Compound & Symmetry & System & Functional & Remark & Result \\
\hline
intermetallic ScAl & Pm-3m & substrate-free layer, 2.39 nm thick, parallel to the (110) plane, 10-layer slab at 300 K, current in the [001] direction & DFT-r2SCAN & not checked against measurements & ballistic conductance per width (Fermi level shifted by -0.2 eV) 11.7 G₀/nm; ballistic conductance per width (Fermi level shifted by -0.1 eV) 11.1 G₀/nm; ballistic conductance per width (Fermi level shifted by +0.1 eV) 12.1 G₀/nm; ballistic conductance per width (Fermi level shifted by +0.2 eV) 12.3 G₀/nm \\
OsSi & Pm-3m & free-standing 1.78 nm thick (111) film, 21 atomic layers, both faces Si-terminated, 300 K, current along [1-21] & RPBE on rescaled r2SCAN geometries & not checked against measurements & ballistic conductance per width (Fermi level shifted by -0.2 eV) 13.5 G₀/nm; ballistic conductance per width (Fermi level shifted by -0.1 eV) 13.1 G₀/nm; ballistic conductance per width (Fermi level shifted by +0.1 eV) 9.31 G₀/nm; ballistic conductance per width (Fermi level shifted by +0.2 eV) 8.43 G₀/nm \\
platinum silicide (Pt2Si) & I4/mmm & substrate-free layer, 0.81 nm thick, parallel to the (112) plane, 4-layer slab at 300 K, current in the [11-1] direction & PBEsol on rescaled r2SCAN geometries & not checked against measurements & ballistic conductance per width (Fermi level shifted by -0.2 eV) 8.37 G₀/nm; ballistic conductance per width (Fermi level shifted by -0.1 eV) 8.91 G₀/nm; ballistic conductance per width (Fermi level shifted by +0.1 eV) 8.84 G₀/nm; ballistic conductance per width (Fermi level shifted by +0.2 eV) 9.09 G₀/nm \\
niobium phosphide (NbP) & I41md & substrate-free layer, 1.09 nm thick, parallel to the (112) plane, asymmetric slab of 10 atomic layers, ordered N adlayer of 3.4 atoms/nm² on the Nb-terminated top surface, T = 300 K, transport along [11-1] & PBEsol on rescaled r2SCAN geometries & not checked against measurements; functionals differ widely on its moments; very sensitive to the Fermi level & ballistic conductance per width 1.97 G₀/nm; ballistic conductance per cross-sectional area 0.141 ×10¹⁵ S/m²; ratio to the bulk's ballistic conductance per area 3.66; ratio to the bulk's conductivity (at the same constant relaxation time) 1.76; ratio to the clean film's ballistic conductance (along the same crystal direction) 0.825 \\